First-principles data

Calculations on Zr on La's site next to a vacancy of O in hexagonal La2O3 (space group P-3m1) (charge -2, spin 3/2, on the O site with 4 La at a mean 2.39 Å, about C3v symmetry) with r2SCAN on HSE06 geometries yield a total spin population on the La atoms of 1.79 electrons, a total spin population on the O atoms of 0.90 electrons and a total spin population on the Zr atoms of 0.32 electrons.